## Si$_{2}$Cl$_{6}$ adsorbed on GaN(0001) with OH on 3/4 of the top Ga atoms and H$_{2}$O on the remaining 1/4, coverage 0.95 × 10¹⁴ cm⁻², molecular state
RPBE-D3//r2SCAN+rVV10 results
remark: not checked against measurements; partly dissociated, with a bond stretched by over 18%; the slab has an unscreened polarization field; the surface is metastable, as it has a lower form; at best metastable, as a reacted form is lower in r2SCAN+rVV10; a bond of the surface opens
energy of adsorption, negative when adsorption is favorable: -0.35 eV

## (2,4-dimethylpentadienyl)(ethylcyclopentadienyl)ruthenium adsorbed on bare Mo(110), coverage 0.89 × 10¹⁴ cm⁻², molecular state
r2SCAN+rVV10 results
remark: this method missed its lab check; partly dissociated, with a bond stretched by over 18%
energy of adsorption, negative when adsorption is favorable: -4.15 eV